Crystal & Space group & Theory & Remark & Energy of mixing from NaTlS3 and NaTlSe3 in the Cm structure [meV/atom] \\
\hline
ordered NaTlSe$_{2.5}$S$_{0.5}$ & Cm, No. 8 & LDA & doubtful: it includes the strain energy of another functional's geometry & 21.19 \\